Formula & Case & Method & Remark & Segregation energy at the most stable site, relative to a substitutional site in bulk CoSi$_2$ (negative = favorable segregation) [eV] \\
\hline
Co replacing Si at the Σ11 (113)[1$\bar{1}$0] STGB in fluorite-structure CoSi$_2$ & 1 antisite/0.94 nm² & r²SCAN & not checked against measurements & -0.90 \\